First-principles data

[DD-RSH-CAM] ordered Mg₀.₂₅Zn₀.₇₅Se in I-42m, Se monovacancy: (2+/0) transition level above the valence band = 2.01 eV, (2+/0) transition level below the conduction band = 1.37 eV, (0/-) acceptor level above the valence band = 3.19 eV, (0/-) acceptor level below the conduction band = 0.20 eV, (-/2-) double acceptor level above the valence band = 3.34 eV, (-/2-) double acceptor level below the conduction band = 0.04 eV
[HSE06] cubic CdTe, complex formed by a Cd monovacancy and a substitutional P impurity at the Te site (remark: the host may rearrange around P_Te–v_Cd(+1); the host may rearrange around P_Te–v_Cd(0); P_Te–v_Cd can rearrange into a lower defect): metastable (+/0) donor level above the valence band = 0.82 eV, metastable (+/0) donor level below the conduction band = 0.70 eV
[HSE06] antifluorite K₂Te, Te monovacancy (remark: further charges may be stable): (2+/+) double donor level above the valence band = 1.07 eV, (2+/+) double donor level below the conduction band = 1.93 eV, (+/0) donor level above the valence band = 2.18 eV, (+/0) donor level below the conduction band = 0.81 eV
[r²SCAN with HSE06 band edges] orthorhombic carnegieite AlNaSiO₄, Al-on-Na antisite defect, at (0.02, 0.05, 0), Wyckoff 4a (remark: further charges may be stable): (2+/+) double donor level above the valence band = 4.37 eV, (2+/+) double donor level below the conduction band = 2.15 eV, (+/0) donor level above the valence band = 4.70 eV, (+/0) donor level below the conduction band = 1.82 eV